DFT results

cerium silver iodide (CeAg3I8) (R-3m); r²SCAN+rVV10; magnetic polarization J 0.027 T; spin polarisation P(EF) -57 %
lead manganese oxide (PbMnO3) (P2/c); r²SCAN+U+rVV10; magnetic polarization J 0.48 T; spin polarisation P(EF) 89 %
silver zinc fluoride (Ag4Zn6F19) (C2); DFT (r2SCAN); magnetic polarization J 0.090 T; spin polarisation P(EF) -100 %
gadolinium tantalum oxide (GdTa7O19) (P-6c2); DFT (r2SCAN); magnetic polarization J 0.24 T
Co2Ni4Rh3 (P-1); DFT (r2SCAN); magnetic polarization J 1.10 T; spin polarisation P(EF) -66 %
lanthanum nickel cobalt oxide (La4NiCo3O12) (P-1); r²SCAN+U; magnetic polarization J 0.35 T
TiMn2Ga5 (I4/mmm); DFT (r2SCAN); magnetic polarization J 0.59 T; spin polarisation P(EF) -20 %
cesium nickel palladium fluoride (CsNiPdF6) (C2); r²SCAN+U; magnetic polarization J 0.21 T
MoMn3Pt12 (P4/mmm); DFT (r2SCAN); magnetic polarization J 0.73 T; spin polarisation P(EF) 24 %
ScMn6As4 (P-6m2); DFT (r2SCAN); magnetic polarization J 0.053 T; spin polarisation P(EF) 16 %
TaFeNiAl intermetallic (F-43m); DFT (r2SCAN); magnetic polarization J 0.44 T; spin polarisation P(EF) 84 %
cerium nickel carbide (Ce2Ni5C3) (P4/mbm); DFT (r2SCAN); magnetic polarization J 0.15 T; spin polarisation P(EF) 65 %
sodium manganese uranium selenide (Na2MnUSe4) (P2/m); DFT (r2SCAN); magnetic polarization J 0.42 T
iron niobium selenide (FeNb4Se8) (P6_3/mmc); DFT (r2SCAN); magnetic polarization J 0.14 T; spin polarisation P(EF) -4 %
thallium copper plutonium selenide (TlCuPuSe3) (Cmcm); r²SCAN+rVV10; magnetic polarization J 0.30 T
rubidium scandium protactinium selenide (Rb4Sc3PaSe8) (R-3m); r²SCAN+rVV10; magnetic polarization J 0.046 T; spin polarisation P(EF) 71 %
YbCdP2O7 (P-1); DFT (r2SCAN); magnetic polarization J 0.011 T; spin polarisation P(EF) -87 %
manganese titanium vanadium oxide (MnTiV4O12) (C2); r²SCAN+U; magnetic polarization J 0.33 T
cesium iridium chloride (Cs2IrCl6) (Fm-3m); r²SCAN+rVV10; magnetic polarization J 0.045 T
cesium silver molybdenum bromide (CsAg2MoBr8) (P-1); r²SCAN+U+rVV10; magnetic polarization J 0.091 T
Ti5Ga2Sn (I4/mcm); DFT (r2SCAN); magnetic polarization J 0.37 T; spin polarisation P(EF) 4 %
La2Mn3RhP4 (P-4m2); DFT (r2SCAN); magnetic polarization J 0.24 T; spin polarisation P(EF) 29 %
C12H8CuN6O7 (C2/c); r²SCAN+rVV10; magnetic polarization J 0.033 T
VMn2Rh3 (Pmmm); DFT (r2SCAN); magnetic polarization J 0.070 T; spin polarisation P(EF) 8 %
Co5Ni6Ir intermetallic (Immm); DFT (r2SCAN); magnetic polarization J 1.30 T; spin polarisation P(EF) -50 %
rubidium cerium yttrium sulfide (Rb4Ce3YS8) (R-3m); r²SCAN+rVV10; magnetic polarization J 0.025 T
C22H22Cl2CuN2O8S2 (P-1); r²SCAN+rVV10; magnetic polarization J 0.020 T
ScHf4In (Cmmm); DFT (r2SCAN); magnetic polarization J 0.040 T; spin polarisation P(EF) 24 %
GdYb2VO6 (C2/m); r²SCAN+U; magnetic polarization J 0.64 T; spin polarisation P(EF) 100 %
NbTe2 (R3m); r²SCAN+rVV10; magnetic polarization J 0.12 T; spin polarisation P(EF) -51 %
zinc scandium nitride (ZnSc3N2) (P6_3/mmc); DFT (r2SCAN); magnetic polarization J 0.025 T; spin polarisation P(EF) -27 %
C14H12CoN4O2 (C2/c); r²SCAN+rVV10; magnetic polarization J 0.10 T